First-principles data

ZrTi2TaSi8 (Pmm2)
functional: r²SCAN
DOS within ~0.4 eV of E<sub>F</sub>: 0.334 states/eV per atom

orthorhombic TaW (Cmmm), (010) facet, 4.6 Å film
functional: PBE
surface energy: 2.75 J/m²